Calculated properties

Crystal & Space group & System & Method & Remark & Result \\
\hline
Pb4CGe3 & P3m1 & - & HSE06 & without LO-TO splitting & ω$_{max}$(Γ) 468 cm⁻¹ \\
Tb$_{2}$Ba$_{3}$O$_{5}$Cl$_{2}$ & I4/mmm, tetragonal & +2.4% biaxial strain in the (110) plane, other dimensions held & PBEsol & - & highest spin moment of any atom 5.767 μB; E(ε) − E(0) 10.58 meV per atom; average in-plane stress (σ$_{xx}$ + σ$_{yy}$)/2 (tensile > 0) 3.214 GPa \\
HfScLu$_{3}$N$_{4}$ & Cm, monoclinic & - & PET-OMat-S (machine-learned potential) & - & atomic volume 14 Å3/atom \\
Y2Co2CPb2 & C2/m & - & r2SCAN & - & atomic volume 19 Å3/atom \\
Li$_{4}$BaP$_{2}$ & R$\bar{3}$m, rhombohedral & - & LDA & - & electron effective mass m* 0.41 m_0 \\
Zr$_{3}$Ba$_{4}$S$_{10}$ & I4/mmm, tetragonal & +3% uniaxial strain along [110] & PBE0 & - & calculated band gap E$_{g}$ 1.8 eV \\
cubic perovskite CaRbH$_{3}$ & - & +0.8% biaxial strain in the (001) plane & TPSS & - & electron effective mass m* 0.51 m_0 \\
InCr4NiSe8 & F-43m & - & PET-OMat-S (machine-learned potential) & - & enthalpy of formation -0.5 eV per atom \\